| Compound | Space group | Case | Method | Remark | Result |
|---|---|---|---|---|---|
| rhombohedral GaSc3O6 | R-3, #148 | nickel on the scandium site | DFT-HSE06 | - | transition level above valence band (-1/-2) 5.38 eV; transition level below conduction band (-1/-2) 0.88 eV |
| sapphire (alumina) | - | pair made of yttrium on the aluminum site and yttrium on the aluminum site | DFT-r2SCAN | - | transition level above valence band (+2/+1) -0.36 eV; transition level above valence band (+1/0) 0.08 eV; transition level above valence band (0/-1) 7.04 eV |
| AgCuIn2S4 | I-42m | Mg on Cu's site | r2SCAN with HSE06 band edges | further charges may be stable | transition level above valence band (+1/0) 1.07 eV; transition level below conduction band (+1/0) 0.01 eV |
| CuAl2-type diiron boride | - | dilute W dopant | DFT-r2SCAN | it replaces Fe; with a chemical potential of -0.19 eV for the replaced atom | heat of solution from its element 0.77 eV |
| triclinic silver dimolybdate | - | fluorine on the oxygen site, Wyckoff 2i, x = 0.17, y = 0.05, z = 0.67, at equilibrium with the decomposition phases | r2SCAN with HSE06 band edges | further charges may be stable | formation energy with Fermi level at valence band top (charge +1) -1.15 eV; formation energy with Fermi level at valence band top (charge 0) 0.95 eV; formation energy with Fermi level at valence band top (charge -1) 4.09 eV |
| monoclinic Mn3Cd2O8(110) slab | C2/m, #12 | top layer O, then O and Cd, from the bulk band edges | DFT-HSE06 | - | ionization energy 7.29 eV |
| Mg3ZnS4 | P-43m | S vacancy | DD-RSH-CAM | further charges may be stable | transition level above valence band (+2/0) 2.88 eV; transition level below conduction band (+2/0) 2.22 eV; transition level above valence band (0/-1) 4.70 eV; transition level below conduction band (0/-1) 0.41 eV; transition level above valence band (-1/-2) 5.10 eV; transition level below conduction band (-1/-2) 0.00 eV |
| monoclinic ZrO2 | P21/c | N on O's site next to N on O's site | DFT-HSE06 | - | metastable transition level above valence band (+1/0) 2.92 eV; metastable transition level below conduction band (+1/0) 2.29 eV; metastable transition level above valence band (0/-1) 3.25 eV; metastable transition level below conduction band (0/-1) 1.96 eV; metastable transition level above valence band (-1/-2) 1.82 eV; metastable transition level below conduction band (-1/-2) 3.39 eV |
| trigonal In2Ti6N(10-11) slab | P-3m1, #164 | top layer 2 Ti, then In | DFT-r2SCAN | - | tensile surface stress averaged over directions 0.7 N/m |
| 4H-barium ruthenate | - | - | DFT-r2SCAN | - | nearest neighbours (Ru–O) 1.99 Å; nearest neighbours (Ba–O) 2.87 Å |
| hexagonal gallium nitride | - | pair made of aluminum on the gallium site and a beryllium interstitial | DFT-HSE06 | - | binding energy (positive if they attract) (Fermi level at the valence band's top) 0.01 eV; binding energy (positive if they attract) (Fermi level at mid-gap) 0.01 eV; binding energy (positive if they attract) (Fermi level at the conduction band's bottom) 0.01 eV; binding energy (positive if they attract) (between neutral defects) 0.01 eV |
| polar orthorhombic hafnium oxide | Pca2_1, #29 | pair made of fluorine on the oxygen site and magnesium on the hafnium site | DFT-HSE06 | shallow levels aren't counted | lowest stable charge -3 e |